isolated Ni atom on suspended defect-free graphene, strained 2% biaxially in tension, at the top of the penetration barrier; r²SCAN+rVV10; out-of-plane distance from the center plane of the sheet: 0.20 Å; Bader charge on the Ni atom: 0.64 e; Hirshfeld spin moment of Ni: 0.00 μ_B; total magnetic moment: 0 μ_B; minimum Ni–C separation: 1.73 Å; deformation energy, E_def, of the 2D sheet: 10.27 eV
the reaction MoO2F2* → MoOF2* + O* on Mo(111); RPBE//rev-vdW-DF2 (remark: this method puts whole depositions too far uphill); energy change of the surface reaction, each species adsorbed on its own: 0.00 eV
Si(110) with adsorbed H covering the rest of the surface, band of the Si-Si stretch of SiH2 bonded to two Si (mixed with the Si-Si stretch of SiH3 bonded to Si; motion of the slab's own bonds; one mode per cell) at the reacting site before the step Si2H5* → SiH* + SiH4(g) (at two bonded surface atoms (Si-Si2H5 and Si-H)), 1.3 nm² surface cell; r²SCAN+rVV10 (remark: not checked against measurements; this method's intensities are noisy on Si and Ge, and weak ones by twofold or more; less sure, as it couples to atoms that were held); out-of-plane IR intensity per cell: 0.0 km/mol
reaction Co(EtCp)2(g) + AlI3(g) + 5 H2(g) → CoAl(s) + 7 C2H4(g) + 3/2 I2(g); r²SCAN+rVV10//rev-vdW-DF2 (remark: this method missed its lab check, putting depositions too far uphill); reaction energy without zero-point or thermal corrections: 3.92 eV; reaction free energy ΔG(T = 200 °C, pi = 1 bar for each gas): 2.60 eV; reaction free energy ΔG(T = 300 °C, pi = 1 bar for each gas): 2.23 eV; reaction free energy ΔG(T = 400 °C, pi = 1 bar for each gas): 1.88 eV
amorphous Ta2O5 with 4.7 OH per nm², reaction O-H* + MoOCl4 → O-MoCl4(OH)*, 1.27 nm² cell; rev-vdW-DF2//r²SCAN+rVV10 (remark: r2SCAN+rVV10 missed its lab check on barriers; one patch of a glass that a learned potential made; the slab has a lower form); transition-state level, with the zero of energy at the separated reactants: -0.72 eV
the aqueous equilibrium [Zn(H2O)6]²⁺ + C2H8N2 ⇌ [Zn(C2H8N2)(H2O)4]²⁺ + 2 H2O, ligand, in any protonation state: ethylenediamine; r²SCAN-D4/SMD//B3LYP-D4 with no outer waters (remark: the same calculation in ωB97M-V/SMD missed its lab check; the method's mean absolute error on like measurements is 8.8 log units); binding constant expressed as log10 K at 25 °C: 11.1
gaseous SnCl3(OSiH3), name: trichloro(siloxo)tin; r²SCAN-D4//ωB97X-D3(BJ) (remark: not checked against measurements); vertical ionization energy: 10.63 eV; vertical electron affinity: 1.18 eV; adiabatic electron affinity: 2.56 eV; vertical detachment energy (VDE) of the anion: 3.74 eV
Cu (Fm-3m), free-standing 0.48 nm diameter [111] nanowire, 10 atoms per repeat; DFT (r2SCAN) (remark: partly reconstructed from the ideal cut); average relaxation-induced bond strain with respect to the ideal as-cut geometry: -2.1 %; greatest width of the nanowire between atomic centres: 3.9 Å